Calculated properties

Formula, Symmetry, Case, Method, Remark, Energy of formation [eV per atom], lab value
HfTaW2Mo4, P4/mmm, -, DFT-HSE06, doubtful: it includes the strain energy of another functional's geometry, -0.1, -
Zr3ON, R-3, -, DFT-r2SCAN, -, -2.0, -
YGa4AlAs6, P3m1, -, vdW-DF3-opt1, -, -0.4, -
BeCdSi2P4, "I-4, no. 82", -, DFT-PBEsol, -, -0.3, -
YTiB4, Pmmm, 1 + 1 superlattice, MS2, doubtful: it includes the strain energy of another functional's geometry, -0.7, -
WCu6Sn, "P4/mmm, no. 123", -, DFT-HSE06, doubtful: it includes the strain energy of another functional's geometry, 0.3, -
CaSn2As, "P4/mmm, no. 123", -, LAK, doubtful: it includes the strain energy of another functional's geometry, -0.2, -
CsCa4As3, "P4/mmm, no. 123", -, DFT-PBEsol, -, -0.9, -
Sn4CdS3Se2, "I4mm, no. 107", -, DFT-r2SCAN, -, -0.5, -
Ca2Pd2Zn, "Immm, no. 71", -, DFT-PBEsol, -, -0.7, -
Na2PdClBr3, Amm2, -, DFT-PBEsol, -, -1.2, -
IrSbP, "P21/c, no. 14", -, WC, doubtful: it includes the strain energy of another functional's geometry, -0.6, -
NbPtGa, "F-43m, no. 216", -, SCAN, -, -0.9, -
Mg5ZnO6, "P-3m1, no. 164", -, DFT-HSE06, doubtful: it includes the strain energy of another functional's geometry, -2.6, -
ZnAlBS4, "I-4, no. 82", -, DFT-r2SCAN, -, -0.9, -
In3AlAs2Sb2, "P3m1, no. 156", -, PET-OMat-S (machine-learned potential), -, -0.2, -
L12 Fe3Ga, Pm-3m, -, DFT-r2SCAN, -, -0.1, -
RuCu4, R-3m, -, r2SCAN+rVV10, -, 0.1, -
FrNbN2, "Fd-3m, no. 227", -, DFT-r2SCAN, -, -1.0, -
Cd2Zn4TeSSe4, "P1, no. 1", -, DFT (LDA), doubtful: it includes the strain energy of another functional's geometry, -0.6, -
Al2Te3, Cc, -, r2SCAN+D3(BJ), doubtful: it includes the strain energy of another functional's geometry, -0.5, "Al2Te3 (phase not stated): formation enthalpy -78 kcal/mol (298 K, combustion microbomb calorimetry)"
Ti2CAs, "P63/mmc, no. 194", -, DFT-PBEsol, -, -1.0, -
SiPtO4, I41md, -, DFT-r2SCAN, -, -1.7, -
Ag2InBSe4, "I-4, no. 82", -, DFT-r2SCAN, -, -0.3, -